Task: estimate the GGA-PBE result for tetragonal Rh2MoO6 (P42/mnm).
Answer: total magnetic moment per atom 0.0 μB per atom

Task: estimate the r²SCAN result for double perovskite Cs2NaLuBr6.
Answer: total magnetic moment per atom 0.0 μB per atom

Task: estimate the GGA-PBE result for PdP2O6 (I4122).
Answer: total magnetic moment per atom 0.0 μB per atom

Task: estimate the r2SCAN+D4 result for (C4N2Cl4)(Cl2) (P2/m).
Answer: total magnetic moment per atom 0.0 μB per atom

Q: What does r²SCAN give for trigonal Re2OsC (P-3m1)?
A: The total magnetic moment per atom is 0.0 μB per atom.

Task: estimate the r²SCAN result for tetragonal Gd3Ta4Ge4 (I4/mmm).
Answer: total magnetic moment per atom 2.0 μB per atom

Task: estimate the GGA-PBEsol result for Li2Si2O5 (Ccc2).
Answer: total magnetic moment per atom 0.0 μB per atom

Q: What does r²SCAN give for cubic Li3Sr4H12 (Im-3m)?
A: The total magnetic moment per atom is 0.0 μB per atom.

Task: estimate the r2SCAN+rVV10 result for TlZn4AsSe4 (Imm2).
Answer: total magnetic moment per atom 0.0 μB per atom

Q: What does GGA-PBE give for cubic RhAs3 (Im-3)?
A: The total magnetic moment per atom is 0.0 μB per atom.

Q: What does r²SCAN give for VNi2Be (P4/mmm)?
A: The total magnetic moment per atom is 0.0 μB per atom.

Task: estimate the r²SCAN result for LiTi2V2O6 (C2/m).
Answer: total magnetic moment per atom 0.0 μB per atom